{"formula": "O vacancy decorated with 2 H atoms in the interfacial region of amorphous Al₂O₃ on monolayer WSe₂", "case": "1.7 Å into the a-Al₂O₃ from interface 1", "xc": "HSE06+D3(BJ)", "remark": "one site in one model; a lower structure may be missing; includes a wider rearrangement of the stack; not checked against measurements", "binding energy (positive if bound) relative to 2 separate atoms of interstitial H 4.8 Å into the amorphous Al2O3 (Fermi level at the VBM of monolayer WSe2) [eV]": 0.20}